Computed values

According to HSE06 on r2SCAN geometries, a Ga atom (bonded to 4 O; 3.87 Å from the defect) at interstitial H (charge -1; as H on metal; nearest metals In at 1.8 Å, Zn at 1.9 Å, Ga at 2.3 Å, In at 2.6 Å and In at 3.5 Å) in amorphous phase of In-Ga-Zn-O with 2:3:1 cation stoichiometry (remark: such values missed their lab check; a learned potential made the glass; usually not the lowest form at this charge; includes a lasting rearrangement of the glass) has a ⁷¹Ga QCC (C_Q) of 17.0 MHz.
According to r2SCAN with semicore states, a Ga atom (bonded to 5 O at 1.87 to 2.05 Å) (the higher in coupling of 2 such) in amorphous Ga2O3 (defect-free, quenched sample 8) (remark: such values missed their lab check; a learned potential made the glass; the sign means little, as η is near 1) has a ⁷¹Ga QCC (C_Q) of 13.3 MHz.
According to LAK on r2SCAN geometries, a Ga atom (bonded to 5 O; 1.63 Å from the defect) at an O vacancy (charge +2; the missing O was bonded to 3 Ga; nearest metals Ga at 1.6 Å, Ga at 2.1 Å, Ga at 2.7 Å, Ga at 2.7 Å and In at 3.2 Å) in amorphous InGaZnO4 cooled from the melt at 3 K/ps (remark: such values missed their lab check; a learned potential made the glass; includes a lasting rearrangement of the glass) has a ⁷¹Ga QCC (C_Q) of -10.7 MHz.
At the LAK on r2SCAN geometries level, a Ga atom (bonded to 5 O; to 4 O without the defect; 3.68 Å from the defect) at an O vacancy (charge 0; the missing O was bonded to 3 Ga; nearest metals Ga at 1.4 Å, Ga at 1.7 Å, Ga at 2.0 Å, Ga at 3.3 Å and Ga at 3.7 Å) in amorphous In-Ga-Zn oxide (In:Ga:Zn = 1:4:1) (remark: such values missed their lab check; a learned potential made the glass; includes a lasting rearrangement of the glass) shows a ⁷¹Ga QCC (C_Q) of -11.8 MHz.